Calculated properties

Task: estimate the r²SCAN result for diffusion of the pair of substitutional Ti and a vacancy on Al sites along the coincidence interface of Al3Sc(111) with Ti-terminated TiN(111) (periodic interface cell with 1:4 surface cells, 0° between the lattices, TiN strain -3.4% × -3.4%) (remark: this method missed its lab check; an idealized interface; not relaxed in its magnetic state).
Answer: migration energy barrier in the [10-1] direction 1.28 eV, migration energy barrier in the [-12-1] direction 1.28 eV, excess migration barrier over bulk for the easiest direction 0.12 eV and migration barrier in the easiest direction minus the bulk's, plus the segregation energy 0.24 eV

Q: What does r²SCAN + harmonic transition-state theory give for an O vacancy near the interface of SiO2 on Si-strained Si0.5Ge0.5(001) (2.0 Å into the amorphous SiO2 from interface 1, total charge +1, reaction: among the atoms of Si-H-Si, a step that breaks Si-H and forms Si-Si and O-H) (remark: one path at one site in one model; a more direct path may be much lower; the products have a lower arrangement; only H's modes are counted; no tunnelling; not checked against measurements)?
A: The factor by which the reverse reaction is faster with hydrogen than with deuterium at 125 °C is 4.6 and the factor by which the reverse reaction is faster with hydrogen than with deuterium at 400 °C is 2.6.

Q: What does CCSD(T)//ωB97X-D3(BJ) give for the gas-phase dissociative ionization e⁻ + MoCpMe(CO) → MoMe(CO) + Cp⁺ + 2 e⁻ (remark: not checked against measurements; a large triples correction; a ground state's spin is unsure)?
A: The thermochemical onset at 0 K is 12.47 eV.

Q: What does r²SCAN+rVV10 give for (methylcyclopentadienyl)trimethylplatinum on pristine palladium (111) (not dissociated, surface concentration 0.95E14 cm-2) (remark: this method missed its lab check)?
A: The electronic adsorption energy ΔE_ads, exothermic negative is -1.60 eV.

Task: estimate the rev-vdW-DF2//r²SCAN+rVV10 result for the reaction OH(surface) + HCl(g) → Cl(surface) + H2O(g) on α-quartz SiO2(10-10) with 7.6 vicinal silanols per nm², after replacing 5.3 OH per nm² by Cl (cell area 1.31 nm²) (remark: not checked against measurements).
Answer: mean reaction energy between zero coverage and this coverage 0.42 eV and average reaction energy from 2.3 per nm² to this coverage 0.38 eV

Task: estimate the r²SCAN+rVV10 result for a free-standing 8-cation-layer film of hexagonal P-3m1 La2O3 with (10-10) faces (indexed with a = 3.9 Å, b = 3.9 Å, c = 6.1 Å, no adsorbates) (remark: not checked against measurements).
Answer: CN_eff (cation layer 7 from the higher-E_vac side) 6.0 and CN_eff (cation layer 8 from the higher-E_vac side) 4.6

Q: What does DD-PBE0 on HSE06 geometries give for a beryllium-for-silicon substitution (Be_{Si}) in 4H-SiC (4H polytype, charge -1, spin 1/2, on the hexagonal site of Si, about Cs symmetry, nucleus: C with 1 Be at 1.83 Å and 3 Si at 1.85 to 1.86 Å, 3.21 Å from the atom with the most spin, mean of 2 alike)?
A: The A_iso(¹³C) is 9.02 MHz, the dipolar ¹³C hyperfine coupling constant T (A∥ = a_iso + 2T) is 5.11 MHz and the ∫(ρ↑ − ρ↓) dV over the atom's Voronoi cell is 0.046 electrons.

Q: What does HSE06 on r²SCAN geometries give for a Zn atom (bonded to 5 O; 3.29 Å from the defect) at an O vacancy with one H 2.2 Å away (charge -1; as H on metal; the missing O was bonded to 2 In and 1 Zn; the metals nearest to the vacant site are In at 1.6 Å, Zn at 1.7 Å, In at 2.4 Å, Ga at 3.3 Å and In at 3.5 Å) in non-crystalline In–Ga–Zn oxide with [In]:[Ga]:[Zn] = 3:1:1 (remark: such values missed their lab check; a learned potential made the glass; it may ionize in a larger cell; metals trap two of the electrons, and in HSE06 such forms are almost never as stable as charge +1)?
A: The ⁶⁷Zn C_Q is 19.3 MHz.

Task: estimate the optB88-vdW on rev-vdW-DF2 geometries result for an ordered monolayer of the amine C18H39N (R-NH2 → RNH2*, R = octadecyl) on pristine (1-102) face of the α polymorph of Al2O3 (remark: this kind of calculation missed its lab check).
Answer: energetically most favourable coverage on a per-molecule basis, of 2.74 and 4.11 4.11 molecules/nm²

Task: estimate the rev-vdW-DF2 result for adsorbed Cl on Si-precovered (13.4 nm⁻²) Ni-terminated δ-Ni2Si(100) (cell axes ordered b < a < c) (A = 1.05 nm²) (remark: this method missed its lab check on clean surfaces; the surface itself rearranges).
Answer: adsorbate binding energy (negative = attractive) -3.88 eV and change in E_ads with respect to the pristine surface (positive = less strongly bound) -0.32 eV

Q: What does rev-vdW-DF2 give for a bilayer of boron phosphide on MoSSe (S-Mo-Se from the bottom) sliding from AbA Ba to AbA Cb stacking (stacking written from the bottom layer up, anion sites capitalized, lattice mismatch fully accommodated by strain) (remark: not checked against measurements)?
A: The lattice constant is 3.218 Å, the change in the electrostatic potential step (top vacuum minus bottom vacuum) is 85.3 mV and the switchable 2D polarization (half the absolute change in out-of-plane dipole moment per unit area) is 0.378 pC/m.

Task: estimate the rev-vdW-DF2 result for the surface step Ir(CH2CHCH2)2* + O* → Ir(CH2CHCH2)* + CH2CH(CH2)O* on the (100) face of iridium (remark: this method puts whole depositions too far uphill).
Answer: reaction energy with each species adsorbed separately -0.01 eV

Q: What does r²SCAN on HSE06 geometries give for the arsenic–fluorine complex (As_{Ge}–F_{O}) in tetragonal GeO2 (charge +1, spin 1/2, about Cs symmetry, nucleus: Ge with 6 O at 1.84 to 1.93 Å, 2.84 Å from the atom with the most spin) (remark: this charge is never the stable one; the isotropic part lacks core polarization)?
A: The ⁷³Ge Fermi contact hyperfine interaction is -18.4 MHz and the uniaxial part (A∥ − A_iso)/2 of the Ge-73 hyperfine tensor is -0.14 MHz.

Q: What does HSE06-D3(BJ)//r²SCAN+rVV10 give for the reaction AlCl3(g) → AlCl2* + Cl* (dissociative adsorption; the two halves go to the two atoms of one dimer) at whichever two nearby dimer atoms give the lowest path (bare Ge and bare Ge) on unpassivated, adsorbate-free Ge(001) surface, 2×1 (surface supercell of 2.56 nm²) (remark: not checked against measurements)?
A: The precursor-state adsorption energy before reaction (negative = bound) is -1.95 eV, the reaction energy ΔE, separated reactants → product is -1.49 eV and the reaction energy relative to the separated reactants, product at the best site found is -1.58 eV.

Q: What does r²SCAN give for Mg on Ga's site with added H near the interface of Al2O3 on GaN(0001) (0.6 Å into the GaN from interface 1, the Ga face, (0001), of GaN against Al2O3) (remark: one site in one model; shallow levels aren't counted)?
A: The defect charge q stable over the whole GaN bandgap is 0.00 e.

Q: What does LAK on r²SCAN geometries give for an In atom (bonded to 6 O; 3.42 Å from the defect) at interstitial H (charge +1; as a hydroxyl; nearest metals Ga at 2.4 Å, In at 2.5 Å, In at 2.8 Å, In at 2.9 Å and In at 3.0 Å) in non-crystalline In–Ga–Zn oxide with [In]:[Ga]:[Zn] = 3:2:1 (remark: such values missed their lab check, which had only other elements; a learned potential made the glass)?
A: The indium-115 quadrupolar coupling C_Q is 185 MHz.